Computed values

Formula	Symmetry	System	Functional	Remark	Binding energy of the solute–vacancy pair (positive values mean binding) [eV]
TiSi2	Cmcm	Ag migration by the vacancy mechanism, on Si's site, paired with a vacancy of Si, axes a < c < b	RPBE on r2SCAN geometries	not checked against measurements	-0.16
IrSi (iridium monosilicide)	Pnma, no. 62	titanium diffusing by the vacancy mechanism, Ir-substitutional, in a pair with V_Ir, axes chosen so that c > a > b	r2SCAN meta-GGA	not checked against measurements	0.22
TiAl₃ (titanium trialuminide)	I4/mmm, no. 139	tungsten diffusing by the vacancy mechanism, from substitutional W on the Al sublattice plus an Al vacancy, the most stable pair having W on an Ti site	r2SCAN meta-GGA	not checked against measurements; a lower, disordered structure isn't counted; the host rearranges differently round the pair and the lone vacancy	0.64
AuAl₂ (purple gold)	Fm3̄m, no. 225	gallium diffusing by the vacancy mechanism, occupying the Al lattice site, associated with a missing Al atom	RPBE on r2SCAN geometries	not checked against measurements	0.09
NbC (niobium(IV) carbide)	Fm3̄m, no. 225	magnesium diffusing by the vacancy mechanism, occupying the Nb lattice site, associated with a missing Nb atom	RPBE on r2SCAN geometries	not checked against measurements; the ideal crystal is unstable in this method	-0.09
IrAl	Pm3̄m, no. 221	bismuth diffusing by the vacancy mechanism, occupying the Ir lattice site, associated with a missing Ir atom	r2SCAN meta-GGA	not checked against measurements; the ideal crystal is unstable in this method; may not be converged with the cell's size	0.45
W2C	P-31m	Re migration by the vacancy mechanism, on W's site, paired with a vacancy of W	PBEsol on r2SCAN geometries	not checked against measurements	0.24
ZrB2	P6/mmm	Sc migration by the vacancy mechanism, on Zr's site, paired with a vacancy of Zr	optB86b-vdW on r2SCAN geometries	not checked against measurements; may not be converged with the cell's size	-0.18
RhSi	Pnma	Cu migration by the vacancy mechanism, on Si's site, paired with a vacancy of Si, axes b < a < c	r2SCAN meta-GGA	not checked against measurements	0.20
RuSi (ruthenium monosilicide)	Pm3̄m, no. 221	silver diffusing by the vacancy mechanism, occupying the Ru lattice site, associated with a missing Ru atom	RPBE on r2SCAN geometries	not checked against measurements; may not be converged with the cell's size	0.31
TiB₂ (titanium diboride)	P6/mmm, no. 191	iridium diffusing by the vacancy mechanism, occupying the Ti lattice site, associated with a missing Ti atom	r2SCAN meta-GGA	not checked against measurements; may not be converged with the cell's size	0.87
Mo3Al	Pm-3n	Co migration by the vacancy mechanism, on Mo's site, paired with a vacancy of Mo	RPBE on r2SCAN geometries	not checked against measurements	0.40
HfB₂ (hafnium diboride)	P6/mmm, no. 191	bismuth diffusing by the vacancy mechanism, occupying the Hf lattice site, associated with a missing Hf atom	r2SCAN meta-GGA	not checked against measurements; may not be converged with the cell's size	0.51
PtAl₂ (platinum dialuminide)	Fm3̄m, no. 225	lanthanum diffusing by the vacancy mechanism, occupying the Al lattice site, associated with a missing Al atom	r2SCAN meta-GGA	not checked against measurements; may not be converged with the cell's size; the host rearranges differently round the pair and the lone vacancy	1.58
TaN (tantalum mononitride)	P6̄2m, no. 189	hafnium diffusing by the vacancy mechanism, occupying the Ta lattice site, associated with a missing Ta atom	PBEsol on r2SCAN geometries	not checked against measurements; may not be converged with the cell's size	-0.17
Ti₅Si₃ (pentatitanium trisilicide)	P6₃/mcm, no. 193	magnesium diffusing by the vacancy mechanism, occupying the Ti lattice site, associated with a missing Ti atom	r2SCAN meta-GGA	not checked against measurements; a structure wasn't relaxed in its final electronic state	0.19